Simulation summary

GGA-PBE run on CuSi₂Zr (1 0 0) surface (space group P4/nmm), 5.5 Å thick film (remark: doubtful: it includes the strain energy of another functional's geometry) finished: surface energy per unit area = 1.90 J/m2
GGA-PBEsol run on PtSi₂Ti (1 0 0) surface (space group Pmn2₁), 8.1 Å thick film finished: surface energy per unit area = 1.31 J/m2
GGA-PBEsol run on GaMnNi₂ (1 0 0) surface (space group I4/mmm), 3.7 Å thick film finished: surface energy per unit area = 2.07 J/m2
GGA-PBE run on ordered Hf₀.₅Zr₀.₅C (11-20) surface (space group R-3m), 9.9 Å thick film finished: surface energy per unit area = 3.40 J/m2